* cubic osmium monosilicide (OsSi) [No. 221], self-supporting film (orientation (100), thickness 1.91 nm), 13 atomic layers, both faces Si-terminated, 300 K, current along [011]: RPBE on rescaled r²SCAN geometries (remark: not checked against measurements; functionals differ widely on its moments) ballistic conductance divided by width (Gb/W) 14.6 G₀/nm, area-specific ballistic conductance G_bal/A 0.586 ×10¹⁵ S/m², Sharvin conductance per unit area relative to the bulk value 1.22, electrical conductivity normalized to the bulk value for the same constant relaxation time 0.763
* SiH3SiH2SiH2 adsorbed on Ru/Si-terminated CsCl-type RuSi(110) precovered with 2.1 tmm per nm², 0.97 nm² cell, tmm: trimethylenemethane: rev-vdW-DF2 (remark: the surface itself rearranges; an adsorbate has partly split) Bader charge on the adsorbate (net) 0.58 e, ΔΦ (after minus before adsorption) 0.18 eV, highest harmonic wavenumber of the adsorbate 2100 cm-1
* 4H-carborundum [No. 186], oxygen–nitrogen defect pair (O_{C}–N_{C}), 4H polytype, charge -1, on the C site with 4 Si at 1.89 Å and the C site with 4 Si at 1.88 to 1.90 Å: DFT (r2SCAN) Bader charge of one C atom 4.1 Å from the defect center -2.73 e, Bader charge of one C atom 4.2 Å from the defect center -2.73 e, Bader charge of one C atom 4.3 Å from the defect center -2.77 e, Bader charge of one Si atom 4.3 Å from the defect center 2.75 e, Bader charge of one C atom 4.6 Å from the defect center -2.75 e
* sixfold-coordinated site on the α-AlF3 (01-12) surface, ligand transfer F* + Hhfac → hfac* + HF, which hands hfac to a top Al atom (originally bonded to 6 F), 1.92 nm² cell: ωB97M-V//r²SCAN+rVV10 (remark: not checked against measurements) energy of the most stable bound state found, relative to the separated reactants -2.56 eV, energy change from the most tightly bound state found to the separated products 1.52 eV
* Si3N4 on the polar faces of GaN, N atom (bonded to 4 Ga at 1.86 to 2.01 Å; 3.2 Å from the defect's centre; 6.0 Å into the GaN from the interface at the N face (000-1) of GaN) at an N vacancy (charge +3; 6.0 Å into the GaN from the interface at the N face (000-1) of GaN) in a stack: hybrid DFT (HSE06) (remark: one small model of the interface) ground-state intrinsic atomic orbital (IAO) charge on the nitrogen atom -0.84 e
* gaseous BHMe, name: hydrido(methyl)boron: binary-encounter-Bethe (BEB) theory on G0W0 levels//ωB97X-D3(BJ) (remark: not checked against measurements) electron-impact ionization rate constant (Maxwellian EEDF, Te = 2 eV) 2.7e-16 m³/s, electron-impact ionization rate constant (Maxwellian EEDF, Te = 3 eV) 1.7e-15 m³/s, electron-impact ionization rate constant (Maxwellian EEDF, Te = 5 eV) 9.2e-15 m³/s, electron-impact ionization rate constant (Maxwellian EEDF, Te = 10 eV) 4.4e-14 m³/s
* amorphous Ga-Zn mixed oxide with a molar Ga-to-Zn ratio of 1:2, Ga atom (neighbours O at 1.85, 1.90 and 1.92 Å; nearest metal Zn at 2.87 Å; 1.64 Å from the defect) with the most spin in its sphere at an O vacancy (charge +1; the missing O was bonded to 1 Ga and 2 Zn; nearest metals Ga at 1.6 Å, Zn at 1.9 Å, Zn at 2.1 Å, Ga at 2.9 Å and Zn at 3.4 Å): LAK on r²SCAN geometries (remark: not checked against measurements; a learned potential made the glass; the isotropic part lacks core polarization; this form is never the stable one in HSE06) isotropic hyperfine parameter for ⁶⁹Ga 2591 MHz, smallest-magnitude principal value of the ⁶⁹Ga hyperfine tensor 2511 MHz, ⁶⁹Ga hyperfine tensor eigenvalue of second-largest magnitude 2513 MHz, principal ⁶⁹Ga hyperfine coupling constant of largest magnitude 2750 MHz
* amorphous In-Ga mixed oxide with a molar In-to-Ga ratio of 1:5, O atom (bonded to 3 Ga; 3.92 Å from the defect) at interstitial H (charge -1; as H on metal; nearest metals Ga at 1.6 Å, Ga at 2.1 Å, In at 2.9 Å, Ga at 3.0 Å and Ga at 3.0 Å): HSE06 on r²SCAN geometries (remark: such values missed their lab check; a learned potential made the glass; usually not the lowest form at this charge) ¹⁷O quadrupole coupling C_Q (eQV_zz/h) 4.94 MHz
* stepped Cu(100) with a single Cu adatom and a close-packed step having Ru at every second edge position: transition-state theory on r²SCAN+rVV10 with PBEsol's prefactor (remark: this method missed its lab check on barriers; the added element's arrangement is assumed) terrace diffusion hop rate per path at 25 °C 78 s⁻¹, terrace diffusion hop rate per path at 100 °C 11000 s⁻¹, terrace diffusion hop rate per path at 250 °C 3e+06 s⁻¹, terrace diffusion hop rate per path at 400 °C 6.9e+07 s⁻¹
* transition state of the gas-phase protolysis InCp + CH3CH2OH → In(CH3CH2O) + CpH, singlet path: ωB97X-D3(BJ) distance between the H and C atoms of the bond being made 1.31 Å, H–C Mayer bond order (forming bond) 0.58
* m-ZrO2(-111) surface, modified from bare by replacing O with 2 F (3.0 nm⁻²), recoil ejection of Zr from the surface, kick along the outward normal to the Zr atom, which has 4 Zr-O and 3 Zr-F bonds to the surface and lies 1.76 Å below the highest atom, 1.33 nm² cell at 0 K, one trajectory after a recoil of 20.15 eV, the departing fragment being the kicked atoms with any ligands that hung on them, less any that have broken away: r²SCAN molecular dynamics E⊥ of the departing fragment at 8.31 fs 18.19 eV, E⊥ of the departing fragment at 17.41 fs 14.51 eV, E⊥ of the departing fragment at 25.9 fs 11.39 eV, E⊥ of the departing fragment at 37.77 fs 7.22 eV, E⊥ of the departing fragment at 54.16 fs 3.01 eV, E⊥ of the departing fragment at 77.91 fs 1.05 eV
* hexagonal La2O3 [P-3m1], N on O's site next to N on O's site, charge +4, at a 4-fold site of O, Ci but nearly C2h symmetry, atom: one of the defect's two N, with 1 N and 4 La as neighbours: DFT (r2SCAN) Einstein frequency along the stiffest axis (all other atoms fixed) 1594 cm-1, Einstein-oscillator wavenumber ν̃_E for one atom vibrating along its second-stiffest axis in an otherwise rigid lattice 361 cm-1, Einstein wavenumber along the softest principal axis (all other atoms fixed) 142 cm-1